DFT results

crystal	symmetry	system	method	frequency ω at which the normalized cumulative κL of 100 nm grains reaches 50% [cm⁻¹]	frequency ω at which the normalized cumulative κL of 100 nm grains reaches 90% [cm⁻¹]
CdLiBO3	P-1, triclinic	temp. 300 K	r²SCAN	59	236
Ta2MnO6	P42/mnm, tetragonal	temp. 300 K	r²SCAN+U	88	269
half-Heusler PtDySb	-	temp. 300 K	r²SCAN	71	143
PtMg2Ag3O6	C2/m, monoclinic	temp. 300 K	r²SCAN	98	266
AlNa3P2	Ibam, orthorhombic	temp. 300 K	r²SCAN	88	291
Ga2Se3	I41md, tetragonal	temp. 300 K	r²SCAN+rVV10	41	144
CdI2-type NiO2	-	temp. 300 K	r²SCAN+U+rVV10	204	386
CrZn2N3	Cmc21, orthorhombic	temp. 600 K	r²SCAN	79	179
Mg2TaN3	Cmc21	at 600 K	r²SCAN	93	285
HfZr2Ni4Bi2Sb2	I-42m	at 300 K	r²SCAN	61	140
GaTeF	Pnnm, orthorhombic	temp. 300 K	r²SCAN+rVV10	45	96
TaSbO5	C2/c, monoclinic	temp. 300 K	r²SCAN	121	347